First-principles data

Se for Si in plane 1 (site 3, with 3 Ti and 3 Si as neighbours) at a contact of amorphous Ti0.50Si0.50 on Si, wide sample 4 by a tunnelling model on HSE06 + SOC → log₁₀ of the contact resistance-area product in Ω·cm² -9.27
Sn in a void on the film side of the a-Ti<sub>0.50</sub>Si<sub>0.50</sub>/Si interface (sample 1, site 1, coordinated by 1 Ti and 8 Si) by a tunnelling model on HSE06 (VASP, unrelaxed) → log₁₀ of the contact resistance-area product in Ω·cm² -9.32
Sb for Si in plane 1 (site 2, with 2 Ti and 2 Si as neighbours) at a contact of amorphous Ti0.50Si0.50 on Si, sample 10 by a tunnelling model on r2SCAN (VASP, unrelaxed) → log₁₀ of the contact resistance-area product in Ω·cm² -9.48
Ga for Si in plane 2 (site 2, with 2 Ge and 2 Si as neighbours) at a contact of amorphous Ti0.50(Si,Ge)0.50 on Si0.5Ge0.5, sample 3 by a tunnelling model on HSE06 + SOC → log₁₀ of the contact resistance-area product in Ω·cm² -9.00
As-doped a-Ti<sub>0.50</sub>(Si,Ge)0.50/Si<sub>0.5</sub>Ge<sub>0.5</sub> contact stack (wide sample 3, dopant occupying Ge site 17 in the film, next to 5 Ti, 1 Ge and 3 Si) by a tunnelling model on HSE06 + SOC → log₁₀ of the contact resistance-area product in Ω·cm² -8.80
Al-on-Si defect in atomic layer 4 (site 4, next to 4 Si atoms) of the Si/amorphous Ti<sub>0.50</sub>Si<sub>0.50</sub> junction, sample 9 by a tunnelling model on HSE06 + SOC → log₁₀ of the contact resistance-area product in Ω·cm² -9.03
In-on-Si defect in atomic layer 2 (site 1, next to 4 Si atoms) of the Si/amorphous Ti<sub>0.33</sub>Si<sub>0.67</sub> junction, sample 4 by a tunnelling model on r2SCAN (VASP, relaxed) → log₁₀ of the contact resistance-area product in Ω·cm² -9.20
S impurity occupying Si site 7 in layer 1 of an amorphous Ti<sub>0.50</sub>Si<sub>0.50</sub> contact to Si (4 Ti and 3 Si neighbors, wide sample 1) by a tunnelling model on HSE06 + SOC → log₁₀ of the contact resistance-area product in Ω·cm² -9.25
sample 11 of the Si<sub>0.5</sub>Ge<sub>0.5</sub>/amorphous Ti<sub>0.50</sub>(Si,Ge)0.50 junction with P in place of Si at film site 1 (neighboring atoms: 2 Ge and 2 Si) by a tunnelling model on HSE06 (our DFT code, unrelaxed) → log₁₀ of the contact resistance-area product in Ω·cm² -8.80
antimony replacing silicon at site 1 (surrounded by 3 Ge and 1 Si) in atomic layer 4 of sample 9 of an amorphous Ti<sub>0.50</sub>(Si,Ge)0.50 contact on Si<sub>0.5</sub>Ge<sub>0.5</sub> by a tunnelling model on r2SCAN (VASP, relaxed, spin orbit: False) → log₁₀ of the contact resistance-area product in Ω·cm² -9.52
As_Si in the film at the a-Ti<sub>0.50</sub>Si<sub>0.50</sub>/Si interface (sample 8, site 13, neighbors: 6 Ti, 1 Si) by a tunnelling model on r2SCAN (VASP, relaxed) → log₁₀ of the contact resistance-area product in Ω·cm² -9.16
boron replacing silicon at site 1 (surrounded by 2 Ge and 2 Si) in atomic layer 4 of sample 14 of an amorphous Ti<sub>0.50</sub>(Si,Ge)0.50 contact on Si<sub>0.5</sub>Ge<sub>0.5</sub> by a tunnelling model on r2SCAN (VASP, unrelaxed) → log₁₀ of the contact resistance-area product in Ω·cm² -9.40
B-doped a-Ti<sub>0.50</sub>Si<sub>0.50</sub>/Si contact sample 10 (dopant on Si site 1, layer 1, coordination: 1 Ti + 4 Si) by a tunnelling model on r2SCAN (our DFT code, on VASP's structure) → log₁₀ of the contact resistance-area product in Ω·cm² -8.79
substitutional In on Ge site 5 of plane 3, with 2 Ge and 2 Si nearest neighbors, in wide sample 7 of an amorphous Ti<sub>0.50</sub>(Si,Ge)0.50 contact to Si<sub>0.5</sub>Ge<sub>0.5</sub> by a tunnelling model on r2SCAN (VASP, relaxed) → log₁₀ of the contact resistance-area product in Ω·cm² -9.24
P-on-Si defect in atomic layer 3 (site 4, next to 4 Si atoms) of the Si/amorphous Ti<sub>0.50</sub>Si<sub>0.50</sub> junction, sample 14 by a tunnelling model on HSE06 + SOC → log₁₀ of the contact resistance-area product in Ω·cm² -9.22
S substituting for Si in atomic layer 1 (site 1, coordinated by 2 Ti, 2 Ge and 1 Si) in sample 10 of an amorphous Ti<sub>0.50</sub>(Si,Ge)0.50 contact on Si<sub>0.5</sub>Ge<sub>0.5</sub> by a tunnelling model on r2SCAN (VASP, relaxed, force limit: 0.01) → log₁₀ of the contact resistance-area product in Ω·cm² -9.20
C_Si in the film at the a-Ti<sub>0.50</sub>Si<sub>0.50</sub>/Si interface (sample 7, site 11, neighbors: 7 Ti, 2 Si) by a tunnelling model on HSE06 + SOC → log₁₀ of the contact resistance-area product in Ω·cm² -8.94
P-doped a-Pt<sub>0.50</sub>Si<sub>0.50</sub>/Si contact sample 2 (dopant on Si site 1, layer 1, coordination: 2 Pt + 2 Si) by a tunnelling model on r2SCAN (our DFT code, on VASP's structure) → log₁₀ of the contact resistance-area product in Ω·cm² -8.93
selenium replacing silicon at site 2 (surrounded by 1 Ge and 3 Si) in atomic layer 3 of sample 4 of an amorphous Ti<sub>0.33</sub>(Si,Ge)0.67 contact on Si<sub>0.5</sub>Ge<sub>0.5</sub> by a tunnelling model on HSE06 + SOC → log₁₀ of the contact resistance-area product in Ω·cm² -9.18
In for Si in plane 1 (site 2, with 3 Co and 4 Si as neighbours) at a contact of amorphous Co0.50Si0.50 on Si, sample 1 by a tunnelling model on r2SCAN (our DFT code, on VASP's structure) → log₁₀ of the contact resistance-area product in Ω·cm² -9.17